Simulation summary

We ran optB88-vdW on Pt2V2Se5Te3 [#156] (using the Ta2Pt2Se5Te3 cell parameters) (remark: doubtful: the average over energy may be far from the value at the Fermi level itself, and can even change the other way) and found that its DOS near EF (about ±0.4 eV) is 0.567 states/eV per atom.
We ran DFT-PBEsol on GaAl2In3N5As [#8] (-0.5% uniaxial deformation along [010]) and found that its DOS near EF (about ±0.4 eV) is 0.093 states/eV per atom, its energy difference ΔE with respect to the unstrained lattice is 0.210 meV/atom and its uniaxial stress (tension positive) is -0.784 GPa.